Computed values

Task: estimate the r2SCAN result for β-Sn3N4 (uniaxial [0001] strain of +1.5%, laterally clamped).
Answer: elastic strain energy 3.252 meV atom⁻¹ and tension-positive uniaxial stress 4.036 GPa

Q: What does LDA give for ordered CdSe0.5Te0.5 [P3m1]?
A: The bulk elastic modulus is 49 GPa.

Q: What does PBEsol give for Rb4CdAsP [R3m] (on the lattice of K4CdAsP)?
A: The calculated E_gap is 0.72 eV.

Task: estimate the MACE-MPA-0 (machine-learned potential) result for W2MoSi6 [C2/m].
Answer: E_f -0.41 eV/atom

Task: estimate the PBEsol result for Ge2Sn [P3m1].
Answer: DOS within ~0.2 eV of E_F 0.068 states/eV per atom

Q: What does PET-OMAD-S (machine-learned potential) give for B13Ge2 [R-3m]?
A: The average volume per atom is 9.3 Å³/atom.

Q: What does BLYP give for KLaCrO3 [C2]?
A: The maximum site-projected spin moment is 2.491 μ_B.

Task: estimate the rigid-ion Morse (force field) result for Mg2ZnO3 [I4/mmm] (+1.6% [100] uniaxial strain).
Answer: average volume per atom 9.4 Å³/atom